Computed values

[r²SCAN ΔSCF] m-zirconium oxide, strontium–carbon complex (Sr(Zr)–C(O)), charge 0, on the O site with 3 Zr at 2.05 to 2.16 Å, atom: C with 2 O at 1.46 to 1.57 Å, 3 Zr at 2.18 to 2.45 Å and 1 Sr at 2.76 Å, part of the defect (remark: such values missed their lab check): initial-state C 1s binding-energy shift with respect to the C interstitial with charge +4 = -5.42 eV
[DFT (r2SCAN)] a-In–Ga–Zn–O with cation ratio In:Ga:Zn = 1:3:6, O atom (bonded to 1 In, 2 Ga and 1 Zn; 2.86 Å from the defect) at interstitial H (charge -1; as a hydroxyl; nearest metals Ga at 2.5 Å, Zn at 2.7 Å, Ga at 2.8 Å, Zn at 2.9 Å and In at 2.9 Å) (remark: such values missed their lab check; a learned potential made the glass; metals trap two of the electrons, and in HSE06 such forms are almost never as stable as charge +1; includes a lasting rearrangement of the glass): ¹⁷O quadrupolar coupling constant C_Q = -1.41 MHz, η (EFG) = 0.66
[binary-encounter-Bethe (BEB) theory on G0W0 levels//ωB97X-D3(BJ)] gaseous CHI2, name: diiodomethyl radical (remark: not checked against measurements): k_iz (Maxwellian, T_e = 2 eV) = 8.1e-16 m³/s, k_iz (Maxwellian, T_e = 3 eV) = 5.4e-15 m³/s, k_iz (Maxwellian, T_e = 5 eV) = 2.9e-14 m³/s, k_iz (Maxwellian, T_e = 10 eV) = 1.2e-13 m³/s
[RPBE] zinc(II) sulfide [F-43m], under uniaxial tension along [110], all other stress components relaxed (remark: not checked against measurements): ε_eng at peak tensile stress = 25 %
[PBEsol ΔSCF on r²SCAN geometries] metal-insulator-metal stack (amorphous HfO2, Ti3AlC(001) electrodes), O atom (bonded to 4 Hf at 2.02 to 2.56 Å; 3.6 Å from the defect's centre; 3.3 Å into the amorphous HfO2 from the electrode's outer plane) at an O vacancy (3.8 Å into the amorphous HfO2 from the electrode's outer plane) in a stack (remark: atoms' shifts narrowly missed their lab check; one small model of the interface; the stack's own moments are left out; the shift's zero is unsure by a few tenths of an eV): O 1s binding energy shift with respect to the average in defect-free amorphous HfO2 at 3–5.5 Å from the metal = -0.08 eV, initial-state component of the O 1s CLS vs. the mean line in defect-free a-HfO2 at 3–5.5 Å from the metal = 0.22 eV, total minus initial-state O 1s binding-energy shift, both referenced to the average 3–5.5 Å from the metal in amorphous HfO2 without the defect = -0.30 eV
[RPBE] diffusion of the interstitial N along the coincidence interface of Al3Sc(111) with N-terminated WC-type TaN(0001), 1:4 coincidence cell, rotation angle 0°, TaN strained by -1.6% and -1.6% (remark: the same calculation in r2SCAN missed its lab check; an idealized interface): migration barrier E_m, [10-1] direction = 0.51 eV, migration barrier E_m, [-12-1] direction = 0.51 eV, lowest-direction migration energy relative to bulk = -0.39 eV, migration barrier in the easiest direction minus the bulk's, plus the segregation energy = -0.68 eV
[r²SCAN+rVV10 on rescaled r²SCAN geometries] AlNTi2 [P6_3/mmc], carbon interstitial (C(i)), C pushes one N aside and takes its lattice position, CH4/H2 atmosphere at 1 bar of each gas, barring compound formation (remark: not checked against measurements; the lowest interstitial has a host atom off its site, which may take a high barrier to reach; in the undisturbed crystal it would dissolve less, bind to vacancies more strongly and perhaps move faster): base-10 logarithm of the solid solubility of carbon at 100 °C in atoms per matrix atom = -11.0, base-10 logarithm of the solid solubility of carbon at 400 °C in atoms per matrix atom = -3.7
[r²SCAN+rVV10] ZrSiO4 with an amorphous structure, one H2 molecule, at one cell's bottleneck, in a ring of 3 Zr, 2 Si and 5 O atoms, centred 1.6 Å from the nearest atom of the undisturbed glass, closest contact H to O 1.98 Å (remark: not checked against measurements; a learned potential made the glass; bonds of the glass change): activation energy of permeability (peak of the lowest-barrier path across the glass, gas-phase reference) = 0.93 eV, energy barrier for diffusion along the easiest path through the glass (highest point minus lowest-energy site) = 1.07 eV, ZPE correction to the activation energy of permeation = 0.16 eV
[spin-polarized r²SCAN+rVV10 on geometries relaxed without spin] a shorted capacitor of polar (Pca21) HfO2 (001) between Cr(110) electrodes, 8 cation planes thick, bcc Cr strained to fit the film, abrupt single-domain model, polarization counted from cubic fluorite (remark: the same calculation in r2SCAN+rVV10 missed its lab check; the electrode is strained by up to 5.4%; sensitive to spin; includes any change in the interface's bonding): electron barrier change ΔΦ_n upon polarization switching (away from the electrode minus toward it) = -0.09 eV
[DFT (r2SCAN)] carbon [Fd-3m], vacancy–sulfur complex (V(C)–S(C)), most stable geometry for each charge state: minimum eigenvalue of the elastic dipole tensor P(q = -2), electron chemical potential at the VBM (positive for a defect that expands the host) = -4.4 eV, middle eigenvalue of the elastic dipole tensor, charge state -2, E_F at the valence band maximum (positive for lattice expansion) = 22.0 eV, maximum eigenvalue of the elastic dipole tensor P_ij for q = -2 and E_F = E_VBM (positive = expansive) = 22.0 eV
[DFT (r2SCAN)] Ta5N6 [P63/mcm], Ge migration by the interstitial mechanism: q_Bader(Ge) at the transition state = 1.14 e, Ge magnetic moment at the saddle point = 0 μ_B, V_rel (saddle point) = 15.3 Å³, closest Ge-N contact in the saddle-point configuration = 1.89 Å
[HISS] N-vacancy defect near the interface between SiO2 and GaN(1-100), at a depth of 0.5 Å in the GaN from interface 1 (remark: one site in one model; includes a wider rearrangement of the stack; the carrier is trapped on other atoms nearby; the same calculation in HSE06 missed its lab check): trap energy E_T − E_V for the +1/0 transition, with respect to the GaN valence band = 3.34 eV, trap energy E_T − E_V for the 0/-1 transition, with respect to the GaN valence band = 3.63 eV
[r²SCAN on r²SCAN+rVV10 geometries] Si0.5Ge0.5(100) with all dimers as OH–Si–Ge–H, alternating in orientation along the row, Hf atom (bonded to 4 Cl, and to O of the surface) of intact adsorbed HfCl4, surface coverage 0.82 nm⁻² (remark: one random arrangement of the alloy): ground-state partial charge on Hf from Bader analysis = 2.39 e
[HISS] single F-for-O substitution in an amorphous oxide with cation composition In:Ga:Zn = 2:1:1, In–O bond distances of 2.02, 2.06 and 2.12 Å at this oxygen site before the defect is introduced (remark: a learned potential made the glass; not checked against measurements; one site in one model): Fermi level, counted upwards from the conduction band minimum, at which the ion takes two electrons and parts into a neutral O vacancy and a distant ion (charge +1) = 0.32 eV
[DD-PBE0 on HSE06 geometries] diamond cubic Si [Fd-3m], interstitial Cu, charge 0, spin 1/2, about Td symmetry, nucleus: Si with 4 Si at 2.36 to 2.39 Å and 1 Cu at 2.42 Å, 2.42 Å from the atom with the most spin, mean of 4 alike (remark: probably depends on the cell's size): Voronoi spin population of the atom = 0.017 electrons
[HSE06 on r²SCAN geometries] amorphous oxide of In and Ga in the atomic ratio 3:1, H atom (of a hydroxyl; nearest O at 0.971 and 2.57 Å; its O has In at 2.18 Å (which has 6 O), In at 2.20 Å (5 O), In at 2.33 Å (6 O)) at interstitial H (charge +1; as a hydroxyl; nearest metals In at 2.7 Å, In at 2.7 Å, In at 2.8 Å, Ga at 3.1 Å and In at 3.5 Å) (remark: such values missed their lab check, which had only other elements; a learned potential made the glass): quadrupolar coupling C_Q(²H) = 0.287 MHz, η (EFG) = 0.03
[DFT (r2SCAN)] amorphous oxide of Ga and Zn in the atomic ratio 1:2, 15 O atoms (those within 4 Å of the defect) at an O vacancy holding two H (charge 0; as two H on metals; the missing O was bonded to 1 Ga and 3 Zn; nearest metals Ga at 1.7 Å, Zn at 2.2 Å, Zn at 2.4 Å, Zn at 2.5 Å and Zn at 3.3 Å) (remark: not checked against measurements; a learned potential made the glass; includes a lasting rearrangement of the glass): mean O 1s binding energy shift in the initial-state approximation, relative to the same atoms without the defect = 0.13 eV
[DFT (r2SCAN)] monoclinic hafnium dioxide [P2_1/c], nickel interstitial (Ni(i)), net magnetization 1 μB (q = +3), 0 μB (q = +2) (remark: the host also self-traps holes; such energies were too low in their lab check): vertical absorption energy for exciting a valence band electron to the defect at charge +3 = 0.99 eV
[TASK on r²SCAN+rVV10 geometries] a shorted capacitor of polar (Pca21) Hf0.5Zr0.5O2 (001) on Ti-ended TiN(111) and under Nb-ended NbN(111), 8 cation planes thick, ordered alloy, rock-salt TiN and rock-salt NbN strained to fit the film, abrupt single-domain model, polarization counted from cubic fluorite, polarized away from the top interface (remark: not checked against measurements; an electrode reconstructed; the film became distorted at an interface): normal component of the electric field within the film (negative if directed against the polarisation) = -4.1 MV/cm
[ωB97M-V/SMD//B3LYP-D4] TS1 for cleavage of the Si–N bond of Si(NH2)3–NH2 (silicon nitride cluster model) by aqueous H3PO4, 6 further explicit waters, etchant at 1 mol/L, associative path; at this point: Si-O forms and H transfer: Si(central)–N(leaving) Wiberg index = 0.53, IAO partial charge of the central Si = 1.75 e, leaving N atom charge (IAO) = -0.78 e, Wiberg index for the partially formed Si-O bond = 0.15
[transition-state theory with Eckart tunneling on r²SCAN-D4//ωB97X-D3(BJ)] oxidative addition reaction Mo(C6H6)(CO)2 + HCl → MoH(C6H6)Cl(CO)2 in the gas phase (remark: the same calculation in ωB97M-V missed its lab check on rates; in ωB97M-V at 300 °C it's limited by collisions, so only an upper bound; part of the path wasn't followed, so the barrier may be higher; overstated, as the saddle lies below the reactants; may be far slower at low pressure): log10 k_HPL at 100 °C (k in cm³/molecule/s) = -9.4, log10 k_HPL at 200 °C (k in cm³/molecule/s) = -9.4, log10 k_HPL at 300 °C (k in cm³/molecule/s) = -9.3, log10 k_HPL at 400 °C (k in cm³/molecule/s) = -9.3
[hybrid DFT (HSE06)] wurtzite GaN [P63mc], Fe on Ga's site next to interstitial N, charge -1, spin 3/2, about Cs symmetry, nucleus: Ga with 4 N at 1.86 to 1.94 Å, 3.35 Å from the atom with the most spin, mean of 2 alike (remark: the isotropic part lacks core polarization): smallest-magnitude principal value of the ⁶⁹Ga hyperfine tensor = 15.9 MHz, middle principal value of A(⁶⁹Ga) by magnitude = 17.0 MHz, ⁶⁹Ga principal hyperfine coupling constant (largest in magnitude) = 19.8 MHz
[HSE06 on r²SCAN geometries] a-In–Ga–Zn–O with cation ratio In:Ga:Zn = 5:1:3, O atom (bonded to 3 In and 1 Zn; 3.52 Å from the defect) at interstitial H (charge -1; as a hydroxyl; nearest metals In at 2.3 Å, Zn at 2.5 Å, In at 2.5 Å, In at 2.7 Å and Zn at 3.0 Å) (remark: such values missed their lab check; a learned potential made the glass; metals trap two of the electrons, and in HSE06 such forms are almost never as stable as charge +1; includes a lasting rearrangement of the glass): ¹⁷O quadrupolar coupling constant C_Q = -2.64 MHz
[r²SCAN-D4/SMD//B3LYP-D4] aqueous reaction between the HF2⁻ anion and SiH(SiH3)F-H (a cluster analogue of silicon) that breaks the Si–H bond, 3 added explicit waters, c(etchant) = 1 mol/L, along the associative path (remark: this method missed its lab check): ΔG_RC relative to isolated reactants (T = 25 °C) = 22.6 kJ/mol, ΔG_IM relative to the sum of the isolated reactants (adduct intermediate, T = 25 °C) = 9.0 kJ/mol, Gibbs energy of the second transition state relative to the separated reactants (Si-O forms, Si-H breaks and H transfer, 25 °C) = 39.1 kJ/mol, ΔG_PC relative to isolated reactants (T = 25 °C) = -92.8 kJ/mol